Calculated properties

DFT (LDA) predicts that GaAgMg2SeO3 (Cm) has a mean electron mass of 0.18 m_e.

SCAN+rVV10 gives the lithium zinc aluminum selenide LiZn2AlSe4 (I-4) a mean electron mass of 0.19 m_e.

vdW-DF-C09 gives LuNbO4 (lutetium niobate) (I4_1/amd) a mean electron mass of 0.95 m_e.

DFT-PBEsol predicts that scheelite-type yttrium orthovanadate (I4_1/a) (ε_biax = -2.4% in the (100) plane) (remark: doubtful) has a mean electron mass of 1.92 m_e.

DFT (LDA) predicts that the cadmium bismuth sulfide CdBi2S4 (R-3m) has a mean electron mass of 0.16 m_e.

HSE06+D3(BJ) predicts that CBr3F (Pnma) (at 1.5 GPa) (remark: doubtful) has a mean electron mass of 2.75 m_e.

PBEsol+D3(BJ) gives cubic rubidium cadmium fluoride a mean electron mass of 0.42 m_e.

GAM predicts that Al4Ga2P3As3 (P3m1) (remark: doubtful) has a mean electron mass of 0.33 m_e.

rVV10 gives C14H10N4 (P-1) a mean electron mass of 1.26 m_e.

SCAN+rVV10 gives MgRaPH (P3m1) a mean electron mass of 0.37 m_e.

hybrid DFT (HSE06) predicts that ordered Ba0.2Ca0.8Te0.6Se0.4 (Cm) (ε_biax = +1.2% in the (010) plane) (remark: doubtful) has a mean electron mass of 0.38 m_e.

HSE06+D3 predicts that InSeBr (P3m1) has a mean electron mass of 0.21 m_e.

DFT (r2SCAN) predicts that MgHf2O5 (Cmcm) (remark: doubtful) has a mean electron mass of 0.51 m_e.

DFT (LDA) predicts that PbCdSe2 (P63mc) (-4.5% uniaxial strain along [11-20]) has a mean electron mass of 0.24 m_e.

r2SCAN+D3(BJ) gives SNF3 (Pnma) a mean electron mass of 0.82 m_e.

DFT (LDA) gives ZnSiPSb (Cc) (in the ZnSiPAs lattice) a mean electron mass of 0.34 m_e.

TPSS gives ordered Ga0.6Al0.4P0.8As0.2 (R3m) a mean electron mass of 0.36 m_e.

r2SCAN+D3(BJ) predicts that Sn2H7N3O2 (P-1) (remark: doubtful) has a mean electron mass of 1.12 m_e.

OFR2 gives InSbSSe2 (P3m1) (+1% uniaxial deformation along [11-20]) a mean electron mass of 0.18 m_e.

hybrid DFT (HSE06) gives AgAlTe2 (silver aluminum telluride) (I-42d) (ε_biax = -3% in the (100) plane) a mean electron mass of 0.14 m_e.

mBJ predicts that BaSiN2O8 (C2/m) has a mean electron mass of 0.77 m_e.

v2-sregTM gives Al3ScBN5 (Cm) a mean electron mass of 0.58 m_e.

r2SCAN+D3(BJ) predicts that C6H14N4O6 (P2_1/c) (ε_biax = +3% in the (100) plane) (remark: doubtful) has a mean electron mass of 7.24 m_e.

v2-sregTM predicts that Hg2Pb3S4Se (I-4m2) (in the Cd3Hg2S4Se lattice) (remark: doubtful) has a mean electron mass of 0.52 m_e.

mTASK gives ordered W0.5Mo0.5O3 (R3m) (ε_biax = -1% in the (0001) plane) a mean electron mass of 0.81 m_e.

LAK gives wolframite indium tantalate (P2/c) a mean electron mass of 1.10 m_e.

DFT-PBEsol predicts that Ba2SnTe3 (C2/c) (-0.75% biaxial strain in the (001) plane) (remark: doubtful) has a mean electron mass of 0.52 m_e.

DFT (r2SCAN) predicts that ordered ZnS0.5Se0.25Te0.25 (P3m1) (-1% uniaxial deformation along [0001]) has a mean electron mass of 0.17 m_e.

hybrid DFT (HSE06) gives Ac2HfN2S2 (I4/mmm) (-1.5% uniaxial strain along [001]) a mean electron mass of 0.39 m_e.

SOGGA gives InAlBaPo4 (P4_222) (remark: doubtful: the gap is so narrow that the bands may be inverted) a mean electron mass of 0.19 m_e.

DFT (LDA) predicts that Sn3Si2GeN8 (Cm) has a mean electron mass of 0.32 m_e.

DFT (LDA) gives CO2 (Pbcn) (at 0.5 GPa) a mean electron mass of 0.98 m_e.